Computed values

formula & space group & functional & remark & highest zone-center phonon [cm-1] \\
\hline
Ca2V2O7 & P-1 & r2SCAN & without LO-TO splitting & 945 \\